Simulation summary

HSE06 run on InGaAl4N2P4 [Cm] finished: density = 3.523 g/cm³, mean distance to the nearest neighbour = 2.080 Å, lattice constant a = 6.339 Å, lattice constant b = 11.00 Å, lattice constant c = 6.334 Å, β of the conventional cell = 108.5 °
HSE06 run on BaSrSiO4 [P2_1/m], neutral vacancy on the oxygen sublattice (V_O) (site 2 of 3), simulation box of 56 atoms finished: mean outward shift of the defect site's first shell of neighbours = -0.096 Å, largest shift of a host atom = 0.096 Å
HSE06 run on Cd4SSe2Te [I-42m], (100)-oriented surface, 15.3 Å thick finished: mean distance to the nearest neighbour = 2.563 Å, distance between the film's outermost nuclei = 13.18 Å, shortest distance between two atoms = 2.393 Å
r2SCAN+SOC run on Pt-Ag compound PtAg15 [P-6m2], neutral silver self-interstitial (Ag_i), simulation box of 32 atoms finished: density of states within about 0.4 eV of the Fermi level = 0.270 states/eV per atom
r2SCAN run on Zr-Cu-Zn compound ZrCu4Zn [F-43m], neutral vacancy on the zirconium sublattice (V_Zr), simulation box of 24 atoms finished: mean outward shift of the defect site's first shell of neighbours = -0.045 Å, largest shift of a host atom = 0.197 Å
LDA run on calcium chromium nitride Ca3CrN3 [Cmcm], (001)-oriented surface, 5.0 Å thick finished: largest spin moment on one atom = 0.330 μB
HSE06 run on cadmium aluminum telluride CdAl2Te4 [P-42m], neutral vacancy on the aluminum sublattice (V_Al), simulation box of 28 atoms finished: calculated widest gap near the Fermi level = 1.103 eV, calculated gap between filled and empty levels = 0.000 eV
PBEsol run on Ta-W-Ru compound Ta3WRu2 [P4/mmm], (101)-oriented surface, 12.0 Å thick finished: density of states within about 0.2 eV of the Fermi level = 0.837 states/eV per atom
HSE06 run on cobalt platinum silicide CoPtSi [F-43m], neutral antisite silicon on the platinum sublattice (Si_Pt), 24-atom simulation cell, with respect to the elemental phases (remark: doubtful: it includes the strain energy of another functional's geometry) finished: formation energy = 1.64 eV
PBEsol run on Zr-Pd-Ga compound Zr2PdGa [P4/mmm], (110)-oriented surface, 10.7 Å thick finished: surface energy = 1.70 J/m²
PBEsol run on iron cobalt nitride Fe3CoN4 [P-43m] finished: density of states within about 0.4 eV of the Fermi level = 0.600 states/eV per atom, energy of mixing from CoN and FeN in the F-43m structure = -20.49 meV/atom
r2SCAN+rVV10 run on Y2CrMnO6 [P21/c], neutral Cr-on-Y antisite, 40-atom cell (remark: not the ground state) finished: net spin moment of the cell = 31 μB, largest spin moment on one atom = 3.441 μB
HSE06 run on TiPd, (100) film, about 11 Å thick, with Ni for the outermost Pd finished: calculated band gap = 0.00 eV
HSE06 run on Nb-Mo compound Nb11Mo [C2/m], neutral vacancy on the niobium sublattice (V_Nb) (site 5 of 5), 36-atom supercell, Mo-rich conditions (remark: doubtful: it includes the strain energy of another functional's geometry) finished: formation energy = 3.14 eV
TM run on ZrTaSnSe6 [Cm], sheet, 1 layer finished: calculated band gap = 0.00 eV
HSE06 run on Ir4Bi3AsS4 [R3] finished: elastic Debye temperature = 348.6 K